Calculated properties

| Crystal | Space group | Case | Method | Remark | ∫(ρ↑ − ρ↓) dV over the atom's Voronoi cell [electrons] |
|---|---|---|---|---|---|
| diamond cubic Si | Fd-3m | Ag on Si's site next to interstitial H, charge -1, spin 1/2, about Cs symmetry, nucleus: Si with 4 Si at 2.35 to 2.36 Å, 3.8 Å from the atom with the most spin, mean of 2 alike, the lower in axial coupling's size of 2 such | DD-PBE0 on HSE06 geometries | not fully relaxed | 0.015 |